DFT results

According to r2SCAN+rVV10, niobium rhenium oxide (NbReO₆) in P4̄2₁m has a formation enthalpy of -2.21 eV per atom. According to r2SCAN, manganese chromium nitride (MnCr₇N₁₆) in P6̄m2 has a formation enthalpy of -0.28 eV per atom.